Calculated properties

clean (110) surface of tungsten, reaction Mo(MeCp)(CO)2(NO) → O* + C8H7MoNO2* (Mo(MeCp)(CO)2(NO) = dicarbonyl(methylcyclopentadienyl)(nitrosyl)molybdenum) at a full inhibitor layer of (dimethylamino)trimethylsilane (bound by SiMe3(NMe2) → SiC5H14N* + ½ H2; 2.0 per nm²), surface cell area 1.48 nm² by r²SCAN+rVV10 (remark: not checked against measurements; the inhibitors move aside, over an unknown barrier; the top may be a constrained point on the way into the layer) -> transition-state energy (relative to the separated reactants) -0.14 eV
amorphous SiO2 with 4.1 OH per nm², reaction O-H* + Hf(OtBu)4 → O-Hf(OtBu)3* + tBuOH (Hf(OtBu)4 = tetrakis(tert-butoxo)hafnium) at a full inhibitor layer of bis(dimethylamino)dimethylsilane (bound by SiMe2(NMe2)2 + H* → SiC4H12N* + C2H7N; 2.1 per nm²), less one molecule per cell,, 1.45 nm² cell by ωB97M-V//r²SCAN+rVV10 (remark: not checked against measurements; one patch of a glass that a learned potential made; the reference layer relaxed to a lower form; the slab has a lower form) -> transition-state energy (relative to the separated reactants) -0.74 eV, reaction energy (from the separated reactants to the adsorbed products) -1.27 eV, reaction energy (from the separated reactants to the separated products) -0.84 eV
amorphous Si3N4 surface with 4.3 NH2 nm⁻² and 4.3 NH nm⁻², reaction [C5H7O2]* + Mo(NtBu)2(NMe2)2 → NMe2* + [C5H7O2]Mo(NtBu)2(NMe2) (Mo(NtBu)2(NMe2)2 = bis(tert-butylimido)bis(dimethylamido)molybdenum) at a full inhibitor layer of acetylacetone (enol) (bound by Hacac + NH2* → C5H7O2* + NH3; 3.4 per nm²), surface cell area 1.16 nm² by optB88-vdW//r²SCAN+rVV10 (remark: not checked against measurements; from a constrained structure, not a true saddle; its edge-sharing tetrahedra may be unusually reactive; one patch of a glass that a learned potential made; the slab has a lower form) -> transition-state energy (relative to the separated reactants) 4.48 eV
clean (0001) surface of ruthenium, reaction [C4H9N]H* + HfCp(NMe2)3 → [C4H9N]Hf(C5H5)(NMe2)2* + HNMe2 (HfCp(NMe2)3 = (cyclopentadienyl)tris(dimethylamido)hafnium) at a full inhibitor layer of butylamine (bound by BuNH2 → C4H10N* + ½ H2; 2.5 per nm²), surface cell area 1.57 nm² by r²SCAN+rVV10 (remark: not checked against measurements; an unconfirmed saddle) -> transition-state energy (relative to the separated reactants) 0.47 eV, activation barrier (from the adsorbed state) 1.35 eV
amorphous Al2O3 with 7.2 OH per nm², reaction MoCl5 → MoCl4* + Cl* at a full inhibitor layer of hexanethiol (bound by HexSH + OH* → C6H13S* + H2O; 4.5 per nm²), less one molecule per cell,, 1.11 nm² cell by optB88-vdW//r²SCAN+rVV10 (remark: not checked against measurements; one patch of a glass that a learned potential made; the slab has a lower form; the top may be a constrained point on the way into the layer) -> transition-state energy (relative to the separated reactants) -0.14 eV, activation barrier (from the adsorbed state) 0.91 eV, shift of the transition-state energy by the inhibitor (inhibited less uninhibited surface, each at its best site) 1.44 eV